Calculations on CoPt2Ni (R-3m) with r²SCAN yield a magnetization M of 0.84 Bohr magnetons per atom.

With GGA-PBEsol, we obtain for a (100) slab of FeIr2Rh (I4/mmm) (thickness t = 3.8 Å) a magnetization M of 0.78 Bohr magnetons per atom.

Calculations on CoPtCu2 (I4/mmm) with MS-B86bl yield a magnetization M of 0.59 Bohr magnetons per atom.

With HSE, we obtain for a (11-20) slab of MgCrF6 (P312) (thickness t = 4.8 Å) a magnetization M of 0.25 Bohr magnetons per atom.

Calculations on MnAu2Ag6 (C2/m) with HSE yield a magnetization M of 0.51 Bohr magnetons per atom.

Calculations on the (100) surface of FeRh2Pt (I-4m2) (5.7 Å film) with vdW-DF-C09 yield a magnetization M of 1.05 Bohr magnetons per atom.

With SCAN+rVV10, we obtain for orthorhombic CuGeO3 (remark: not the ground state) a magnetization M of 0.20 Bohr magnetons per atom.

Calculations on DyAl (Pm-3m) with HSE yield a magnetization M of 2.47 Bohr magnetons per atom.

With HSE03, we obtain for a (0001) film of CoCu4 (about 10 Å thick ({111} on the underlying cubic axes), with Ru for the outermost Cu) a magnetization M of 0.94 Bohr magnetons per atom.

Calculations on a (110) slab of MnFe2Ni2 (P4/mmm) (thickness t = 6.9 Å) with GGA-PBEsol (remark: doubtful) yield a magnetization M of 1.67 Bohr magnetons per atom.

With r²SCAN, we obtain for a (110) slab of MnFe4Ni5 (P4/m) (thickness t = 11.7 Å) a magnetization M of 1.93 Bohr magnetons per atom.

With HSE, we obtain for TlNiO3 (Pnma) a magnetization M of 0.20 Bohr magnetons per atom.

With HSE, we obtain for a (110) slab of Hg2CuTi-type Mn2CoGa (thickness t = 8.0 Å) a magnetization M of 2.25 Bohr magnetons per atom.

Calculations on MoW3ReS9Te (Cm) with r²SCAN yield a magnetization M of 0.06 Bohr magnetons per atom.

Calculations on a (001) slab of CuWO4 (P2_1/c) (thickness t = 10.5 Å) with HSE (remark: not the ground state; doubtful: two programs disagree under PBEsol) yield a magnetization M of 0.17 Bohr magnetons per atom.

Calculations on a (100)-oriented film of ScHfCu (roughly 8 Å in thickness, outermost Cu sites occupied by Au) with DFT-LDA yield a magnetization M of 0.00 Bohr magnetons per atom.